Computed values

formula & space group & case & method & remark & result \\
\hline
MgZnO2 & Pmc21 & interstitial Pd, an ordered alloy & r2SCAN with HSE06 band edges & a lower state may be missing; such peaks were too low in GaN & emission peak energy for radiative hole capture in charge state 0 1.02 eV \\
MgZn3Se4 & P-43m & interstitial Ti, an ordered alloy & r2SCAN with HSE06 band edges & a lower state may be missing; such peaks were too low in GaN & emission peak energy for radiative hole capture in charge state +1 1.28 eV \\
Al$_7$BN$_8$ & Cm & Co on the Al site, ordered compound, not a random alloy, Wyckoff site 4b, 4 × N at d$_{avg}$ = 1.90 Å & r2SCAN with HSE06 band edges & such peaks were too low in GaN; this method missed its lab check on levels & E$_{em}$ (radiative e⁻ capture, initial charge 0) 2.14 eV \\
InAl$_3$P$_4$ & P$\bar{4}$3m & interstitial Co, alloy with ordered site occupancies & r2SCAN with HSE06 band edges & a lower state may be missing; such peaks were too low in GaN & emission peak energy for radiative hole capture in charge state 0 1.39 eV \\
GaAl$_3$P$_4$ & P$\bar{4}$3m & interstitial Ni, alloy with ordered site occupancies & r2SCAN with HSE06 band edges & a lower state may be missing; such peaks were too low in GaN & E$_{em}$ (radiative e⁻ capture, initial charge +1) 1.45 eV \\
magnesium aluminate spinel & Fd$\bar{3}$m & interstitial Pd & r2SCAN with HSE06 band edges & a lower state may be missing; such peaks were too low in GaN & emission peak energy for radiative hole capture in charge state 0 2.65 eV \\
zircon-type ZrSiO$_4$ & - & Fe on the Si site & r2SCAN with HSE06 band edges & such peaks were too low in GaN; this method missed its lab check on levels & E$_{em}$ (radiative e⁻ capture, initial charge 0) 2.91 eV \\
2H-MoSe2 & P63/mmc & Pd on Mo's site & r2SCAN+rVV10 with HSE06 band edges & such peaks were too low in GaN & E$_{em}$ (radiative e⁻ capture, initial charge 0) 0.61 eV \\
rutile magnesium fluoride & P4$_2$/mnm & Au on the Mg site & r2SCAN with HSE06 band edges & such peaks were too low in GaN; this method missed its lab check on levels & emission peak energy for radiative hole capture in charge state -1 3.77 eV \\
rhombohedral lanthanum aluminate & - & interstitial Ta & r2SCAN with HSE06 band edges & a lower state may be missing; the guest may have taken a host atom's site; an unsure finite-size correction; such peaks were too low in GaN & emission peak energy for radiative hole capture in charge state +4 2.45 eV \\
GaAlSb$_2$ & P$\bar{4}$m2 & interstitial Mn, alloy with ordered site occupancies & r2SCAN+rVV10 with HSE06 band edges & a lower state may be missing; such peaks were too low in GaN & E$_{em}$ (radiative e⁻ capture, initial charge +2) 0.50 eV \\
InAlP2 & P-4m2 & Co on In's site & r2SCAN with HSE06 band edges & such peaks were too low in GaN; this method missed its lab check on levels & E$_{em}$ (radiative e⁻ capture, initial charge 0) 1.48 eV \\
InAl$_3$As$_4$ & P$\bar{4}$3m & Sr on the Al site, alloy with ordered site occupancies & r2SCAN with HSE06 band edges + a polaron self-interaction correction & such peaks were too low in GaN; this method missed its lab check on levels & E$_{em}$ (radiative e⁻ capture, initial charge 0) 1.31 eV \\
1T-hafnium disulfide & P$\bar{3}$m1 & Co on the Hf site & r2SCAN+rVV10 with HSE06 band edges & such peaks were too low in GaN; this method missed its lab check on levels & E$_{em}$ (radiative e⁻ capture, initial charge 0) 1.22 eV \\
In$_3$AlAs$_4$ & P$\bar{4}$3m & Re on the Al site, alloy with ordered site occupancies & r2SCAN+rVV10 with HSE06 band edges & such peaks were too low in GaN & emission peak energy for radiative hole capture in charge state 0 0.51 eV \\
alpha-molybdenum ditelluride & - & Ba on the Mo site & r2SCAN+rVV10 with HSE06 band edges & not converged with the cell's size; a charge may not be stable; such peaks were too low in GaN & E$_{em}$ (radiative e⁻ capture, initial charge 0) 0.81 eV \\
2H-molybdenum disulfide & P6$_3$/mmc & interstitial Al & hybrid DFT (HSE06) & a lower state may be missing; this method missed its lab check on levels & E$_{em}$ (radiative e⁻ capture, initial charge +2) 0.89 eV \\
Al$_2$SbAs & P$\bar{4}$m2 & Co on the Al site, alloy with ordered site occupancies & r2SCAN+rVV10 with HSE06 band edges & such peaks were too low in GaN; this method missed its lab check on levels & E$_{em}$ (radiative e⁻ capture, initial charge 0) 0.60 eV \\
Mg$_3$CdTe$_4$ & P$\bar{4}$3m & Mo on the Cd site, alloy with ordered site occupancies & r2SCAN+rVV10 with HSE06 band edges & such peaks were too low in GaN & emission peak energy for radiative hole capture in charge state 0 1.73 eV \\
Ga$_3$AlP$_4$ & P$\bar{4}$3m & interstitial Mg, alloy with ordered site occupancies & r2SCAN with HSE06 band edges & a lower state may be missing; such peaks were too low in GaN & emission peak energy for radiative hole capture in charge state 0 0.53 eV \\
GaAl$_7$N$_8$ & Cm & Li on the Ga site, alloy with ordered site occupancies & r2SCAN with HSE06 band edges + a polaron self-interaction correction & such peaks were too low in GaN & E$_{em}$ (radiative e⁻ capture, initial charge -1) 2.33 eV \\
MgZn$_7$Se$_8$ & F$\bar{4}$3m & Pd on the Zn site, ordered compound, not a random alloy, Wyckoff site 4b, 4 × Se at d$_{avg}$ = 2.47 Å & r2SCAN with HSE06 band edges & such peaks were too low in GaN & emission peak energy for radiative hole capture in charge state -1 1.27 eV \\
rhombohedral BaTiO3 & R3m & interstitial W & r2SCAN with HSE06 band edges & a lower state may be missing; an unsure finite-size correction; the guest may have taken a host atom's site; such peaks were too low in GaN & emission peak energy for radiative hole capture in charge state +5 1.53 eV \\
zinc-blende ZnS & F-43m & interstitial Fe & r2SCAN with HSE06 band edges & a lower state may be missing; such peaks were too low in GaN & E$_{em}$ (radiative e⁻ capture, initial charge +2) 1.63 eV \\